Calculated properties

* IrRuCo<sub>2</sub>Ni<sub>4</sub>Al<sub>8</sub> in Fmm2, #42: MS-B86bl (remark: doubtful: it includes the strain energy of another functional's geometry) ΔE<sub>mix</sub> vs. Pmm2 RuCoNi<sub>2</sub>Al<sub>4</sub> and Pmm2 IrCoNi<sub>2</sub>Al<sub>4</sub> -12.42 meV atom⁻¹